First-principles data

cyclo[CH(SiCl2)CHCHCHCH] adsorbed on Si-terminated TaSi2(10-12) by rev-vdW-DF2 → shortest bond from adsorbate Si to surface Ta 2.66 Å, shortest bond from adsorbate Si to surface Si 2.92 Å, shortest bond from adsorbate Cl to surface Ta 2.69 Å, shortest bond from adsorbate C to surface Si 1.93 Å, shortest bond from adsorbate C to surface Ta 2.77 Å, longest Cl-Si bond length within the adsorbate 2.25 Å